DFT results

Compound & Symmetry & Case & Functional & Remark & Result \\
\hline
CuAl2 & I4/mcm & Al antisite on the Cu site (AlCu) & DFT-r2SCAN & - & ΔV_rel, 96-site supercell 7.6 Å3; Bader charge on the Al antisite 0.20 e \\
wurtzite AlN & - & Al-site Hf (HfAl), ground-state structure at each charge state q & DFT-r2SCAN & not checked against measurements & relaxation volume in charge state 0 9.6 Å3; biaxial strain coefficient of the formation energy, (001) plane, tensile strain positive, charge state q = 0 -199 meV/%; strain derivative of the defect formation energy for uniaxial stress along [100] (tensile strain positive), charge state 0, minimum over defect orientations -76 meV/%; strain derivative of the defect formation energy for uniaxial stress along [100] (tensile strain positive), charge state 0, maximum over defect orientations -61 meV/% \\
wurtzite GaN & P63mc & Ga-site Ru (RuGa), ground-state structure at each charge state q & DFT-r2SCAN & the spin is unsure; not checked against measurements & relaxation volume ΔV_rel of the -1 charge state, Fermi energy at the valence band edge 6.9 Å3; relaxation volume in charge state -1 with the Fermi level at the conduction band minimum 1.2 Å3; strain derivative of the defect formation energy, dE_f/dε, for biaxial tension in the (001) plane, q = -1, EF at the VBM -89 meV/%; minimum ∂E_form/∂ε over orientations, uniaxial tension along [100] with lateral relaxation, charge state -1, Fermi level at Ev -35 meV/%; upper limit over orientations of the formation energy vs. tensile strain slope, uniaxial stress along [100], charge -1, Fermi energy at the valence band edge -20 meV/% \\
Mo3Al & Pm-3n & native Mo interstitial (Mo_i) & DFT-r2SCAN & - & ΔV_rel, 216-site supercell 26.6 Å3; distance from the point-defect atom to the closest aluminum atom 2.33 Å \\
Ru & P63/mmc & C hopping between interstitial positions, at the highest-energy transition state for diffusion along [001], C coordinated by 3 Ru & DFT-r2SCAN & rough, from a coarse k-mesh & trace of the relaxation volume tensor 9.7 Å3 \\
3C-SiC & F-43m & B-B pair (BC–BC), ground-state structure at each charge state q & DFT-HSE06 & not checked against measurements & relaxation volume ΔV_rel of the +1 charge state, Fermi energy at the valence band edge 8.4 Å3; relaxation volume in charge state +1 with the Fermi level at the conduction band minimum 7.9 Å3; lowest (most negative or least positive) strain derivative of the formation energy among defect orientations, (001) biaxial tension, charge state +1, Fermi level at the valence band maximum -208 meV/%; largest (most positive) strain derivative of the formation energy among defect orientations, (001) biaxial tension, charge state +1, Fermi level at the valence band maximum -66 meV/%; minimum ∂E_form/∂ε over orientations, uniaxial tension along [110] with lateral relaxation, charge state +1, Fermi level at Ev -158 meV/%; upper limit over orientations of the formation energy vs. tensile strain slope, uniaxial stress along [110], charge +1, Fermi energy at the valence band edge 88 meV/% \\
diamond-cubic Ge & Fd-3m & P at a substitutional site (PGe), ground-state structure at each charge state q & DFT-HSE06 & - & relaxation volume ΔV_rel of the +1 charge state, Fermi energy at the valence band edge -3.6 Å3; relaxation volume in charge state +1 with the Fermi level at the conduction band minimum 4.5 Å3; strain derivative of the defect formation energy, dE_f/dε, for biaxial tension in the (001) plane, q = +1, EF at the VBM 21 meV/%; strain sensitivity of the charged-state formation energy at the VBM, q = +1, uniaxial tensile stress along [110], signed per unit tensile strain 10 meV/% \\
HfSiO4 & I41/amd & H-B pair (H_i–B_Si), ground-state structure at each charge state q & DFT-HSE06 & not checked against measurements & relaxation volume in charge state 0 -2.4 Å3; biaxial strain coefficient of the formation energy, (001) plane, tensile strain positive, charge state q = 0 5 meV/%; strain derivative of the defect formation energy for uniaxial stress along [100] (tensile strain positive), charge state 0, minimum over defect orientations -37 meV/%; strain derivative of the defect formation energy for uniaxial stress along [100] (tensile strain positive), charge state 0, maximum over defect orientations 42 meV/% \\
sapphire (Al2O3) & - & Al-site Mo (MoAl), ground-state structure at each charge state q & DD-r²SCAN & not checked against measurements & relaxation volume ΔV_rel of the +1 charge state, Fermi energy at the valence band edge 8.0 Å3; relaxation volume in charge state +1 with the Fermi level at the conduction band minimum 16.1 Å3 \\
Au & Fm-3m & Ga at a substitutional site (GaAu) & DFT-r2SCAN & the same calculation in PBEsol missed its lab check & trace of the relaxation volume tensor -1.6 Å3; slope of the defect formation energy versus biaxial strain in the (111) plane (tensile positive) 8 meV/%; strain derivative of the defect formation energy under uniaxial tension along [100] 1 meV/% \\
tetragonal rutile SnO2 & - & interstitial C (C_i), in the lowest-lying minimum on its diffusion path & DFT-HSE06 & a rival form or path lies close; not checked against measurements & relaxation volume ΔV_rel of the +4 charge state, Fermi energy at the valence band edge 9.1 Å3; relaxation volume in charge state +4 with the Fermi level at the conduction band minimum 44.3 Å3 \\
B2 RuAl & Pm-3m & Al-site Sn (SnAl) & RPBE & not checked against measurements & trace of the relaxation volume tensor 6.9 Å3; slope of the defect formation energy versus biaxial strain in the (001) plane (tensile positive) -89 meV/%; strain derivative of the defect formation energy under uniaxial tension along [100] -30 meV/% \\
bixbyite In2O3 & Ia-3 & O-site N (NO), ground-state structure at each charge state q & DFT-HSE06 & not checked against measurements & relaxation volume ΔV_rel of the -1 charge state, Fermi energy at the valence band edge 3.4 Å3; relaxation volume in charge state -1 with the Fermi level at the conduction band minimum -2.5 Å3; lowest (most negative or least positive) strain derivative of the formation energy among defect orientations, (001) biaxial tension, charge state -1, Fermi level at the valence band maximum -39 meV/%; largest (most positive) strain derivative of the formation energy among defect orientations, (001) biaxial tension, charge state -1, Fermi level at the valence band maximum -34 meV/%; minimum ∂E_form/∂ε over orientations, uniaxial tension along [110] with lateral relaxation, charge state -1, Fermi level at Ev -18 meV/%; upper limit over orientations of the formation energy vs. tensile strain slope, uniaxial stress along [110], charge -1, Fermi energy at the valence band edge -9 meV/% \\
diamond cubic Si & - & Pt-vacancy complex (VSi–PtSi), ground-state structure at each charge state q & DFT-HSE06 & - & relaxation volume ΔV_rel of the -2 charge state, Fermi energy at the valence band edge -41.3 Å3; relaxation volume in charge state -2 with the Fermi level at the conduction band minimum -35.7 Å3; strain derivative of the defect formation energy, dE_f/dε, for biaxial tension in the (001) plane, q = -2, EF at the VBM 318 meV/%; minimum ∂E_form/∂ε over orientations, uniaxial tension along [110] with lateral relaxation, charge state -2, Fermi level at Ev 72 meV/%; upper limit over orientations of the formation energy vs. tensile strain slope, uniaxial stress along [110], charge -2, Fermi energy at the valence band edge 226 meV/% \\
wurtzite BeO & P63mc & Be monovacancy (VBe), ground-state structure at each charge state q & DD-r²SCAN & not checked against measurements & relaxation volume in charge state 0 3.1 Å3; biaxial strain coefficient of the formation energy, (001) plane, tensile strain positive, charge state q = 0 -98 meV/%; strain derivative of the defect formation energy for uniaxial stress along [100] (tensile strain positive), charge state 0, minimum over defect orientations -64 meV/%; strain derivative of the defect formation energy for uniaxial stress along [100] (tensile strain positive), charge state 0, maximum over defect orientations -23 meV/% \\
low quartz (SiO2) & - & Si-site C (CSi), ground-state structure at each charge state q & DD-r²SCAN & not checked against measurements & relaxation volume in charge state 0 -31.6 Å3; biaxial strain coefficient of the formation energy, (001) plane, tensile strain positive, charge state q = 0 123 meV/%; strain derivative of the defect formation energy for uniaxial stress along [100] (tensile strain positive), charge state 0, minimum over defect orientations 17 meV/%; strain derivative of the defect formation energy for uniaxial stress along [100] (tensile strain positive), charge state 0, maximum over defect orientations 71 meV/% \\
baddeleyite-type HfO2 & - & F-F pair (FO–FO), ground-state structure at each charge state q & DD-r²SCAN & not checked against measurements & relaxation volume ΔV_rel of the -1 charge state, Fermi energy at the valence band edge -0.9 Å3; relaxation volume in charge state -1 with the Fermi level at the conduction band minimum -2.1 Å3 \\
HfAl & Cmcm & interstitial N (N_i) & DFT-r2SCAN & - & ΔV_rel, 192-site supercell 1.3 Å3; distance from the point-defect atom to the closest aluminum atom 2.07 Å \\
InGaZnO4 & P2/m & N on O's site next to a vacancy of O, with its cations ordered, in its lowest form at each charge & DD-r²SCAN & not checked against measurements & relaxation volume ΔV_rel of the +1 charge state, Fermi energy at the valence band edge 3.0 Å3; relaxation volume in charge state +1 with the Fermi level at the conduction band minimum 6.6 Å3; strain derivative of the defect formation energy, dE_f/dε, for biaxial tension in the (001) plane, q = +1, EF at the VBM -86 meV/%; strain sensitivity of the charged-state formation energy at the VBM, q = +1, uniaxial tensile stress along [100], signed per unit tensile strain -69 meV/% \\
Ni5Al3 & Cmmm & native Ni interstitial (Ni_i), cell chosen so that a < b & DFT-r2SCAN & a host atom left its site as it relaxed & ΔV_rel, 192-site supercell 19.2 Å3; distance from the point-defect atom to the closest nickel atom 2.06 Å \\
CuAu-I ordered InGaAs2 & P-4m2 & As antisite on the Ga site (AsGa), alloy with ordered site occupancies, energetically preferred defect structure taken separately for each charge & DD-r²SCAN & not checked against measurements & relaxation volume in charge state 0 12.2 Å3; biaxial strain coefficient of the formation energy, (001) plane, tensile strain positive, charge state q = 0 -72 meV/%; dE_f/dε for uniaxial stress along tetragonal [100], tension positive, charge state 0 -36 meV/% \\
HfZrO4 & Pc & O-site F (FO), alloy with ordered site occupancies, energetically preferred defect structure taken separately for each charge & DD-r²SCAN & not checked against measurements & relaxation volume ΔV_rel of the -1 charge state, Fermi energy at the valence band edge 4.4 Å3; relaxation volume in charge state -1 with the Fermi level at the conduction band minimum 2.3 Å3; strain derivative of the defect formation energy, dE_f/dε, for biaxial tension in the (001) plane, q = -1, EF at the VBM 12 meV/%; strain sensitivity of the charged-state formation energy at the VBM, q = -1, uniaxial tensile stress along [100], signed per unit tensile strain 27 meV/% \\
cubic Y2O3 & Ia-3 & O-site Cl (ClO), ground-state structure at each charge state q & DFT-r2SCAN & not checked against measurements & relaxation volume ΔV_rel of the +1 charge state, Fermi energy at the valence band edge 11.8 Å3; relaxation volume in charge state +1 with the Fermi level at the conduction band minimum 16.2 Å3; lowest (most negative or least positive) strain derivative of the formation energy among defect orientations, (001) biaxial tension, charge state +1, Fermi level at the valence band maximum -134 meV/%; largest (most positive) strain derivative of the formation energy among defect orientations, (001) biaxial tension, charge state +1, Fermi level at the valence band maximum -74 meV/%; minimum ∂E_form/∂ε over orientations, uniaxial tension along [110] with lateral relaxation, charge state +1, Fermi level at Ev -107 meV/%; upper limit over orientations of the formation energy vs. tensile strain slope, uniaxial stress along [110], charge +1, Fermi energy at the valence band edge 10 meV/% \\
periclase (MgO) & - & interstitial H (H_i), ground-state structure at each charge state q & DFT-HSE06 & not checked against measurements & relaxation volume ΔV_rel of the -1 charge state, Fermi energy at the valence band edge 11.3 Å3; relaxation volume in charge state -1 with the Fermi level at the conduction band minimum 1.0 Å3; strain derivative of the defect formation energy, dE_f/dε, for biaxial tension in the (001) plane, q = -1, EF at the VBM -161 meV/%; strain sensitivity of the charged-state formation energy at the VBM, q = -1, uniaxial tensile stress along [110], signed per unit tensile strain -77 meV/% \\